Within r²SCAN+U and HSE06, Ca2V(PO4)(P2O7) (P21/c) is found to have a strongest IR peak position of 1056 1/cm, a band strength A of the most intense IR absorption of 1383 km/mol, a sum of infrared (IR) band intensities of 13218 km/mol and a frequency of the highest polar LO mode of 1245 1/cm. SrCa2S3 (#164) was studied in r2SCAN meta-GGA, where its vibrational free energy at 50 K equals 34 meV atom⁻¹, its vibrational free energy at 100 K equals 32 meV atom⁻¹, its vibrational free energy at 200 K equals 16 meV atom⁻¹, its vibrational free energy at 298 K equals -10 meV atom⁻¹, its vibrational free energy at 600 K equals -133 meV atom⁻¹ and its vibrational free energy at 1000 K equals -355 meV atom⁻¹. Within r²SCAN+rVV10, YCu2ScTe4 (#10) (calculated at 300 K) is found to have a 3rd-order/2nd-order force ratio in percent for thermal displacements with classical statistics of 22, a percent of heat-carrying phonon scattering due to four-phonon processes of 17 and a percent of lattice heat conduction due to interband phonon tunneling of 10. Zr2Pd2GaSb (I-42d) was studied in r2SCAN meta-GGA, where its r.m.s. amplitude of thermal vibration of Zr along the c-axis at T = 298 K equals 0.068 Å, its square root of the mean-square displacement (MSD) of Zr along an axis normal to c at 298 K equals 0.069 Å, its r.m.s. amplitude of thermal vibration of Pd along the c-axis at T = 298 K equals 0.072 Å, its square root of the mean-square displacement (MSD) of Pd along an axis normal to c at 298 K equals 0.072 Å, its r.m.s. amplitude of thermal vibration of Ga along the c-axis at T = 298 K equals 0.076 Å and its square root of the mean-square displacement (MSD) of Ga along an axis normal to c at 298 K equals 0.080 Å. Holes in PrBi2O4Cl (#123) was studied in HSE06 hybrid DFT, where its thermoelectric power (TEP) at 600 K with doping of 1e+18 per cubic centimetre equals 675 μV/K, its thermoelectric power (TEP) at 600 K with doping of 1e+19 per cubic centimetre equals 477 μV/K, its thermoelectric power (TEP) at 600 K with doping of 1e+20 per cubic centimetre equals 283 μV/K and its thermoelectric power (TEP) at 600 K with doping of 1e+21 per cubic centimetre equals 122 μV/K. NiTa2O6 (P42/mnm) was studied in PBEsol+U, where its total (electronic + ionic) dielectric constant equals 31. In experiments on it, the static permittivity is 25 (ceramic, at microwave frequencies). ordered Bi2Se0.5S2.5 (#12) was studied in HSE06 + spin-orbit coupling, where its intrinsic conductivity normalised by the relaxation time τ at 300 K equals 0.00096 ×10¹⁸ per Ω m s, its intrinsic conductivity normalised by the relaxation time τ at 600 K equals 0.21 ×10¹⁸ per Ω m s and its intrinsic conductivity normalised by the relaxation time τ at 900 K equals 1.6 ×10¹⁸ per Ω m s. Within r²SCAN+rVV10, SiAs4Te7 (#164) is found to have a density of states at the Fermi level with spin-orbit coupling of 0.02 per eV per atom.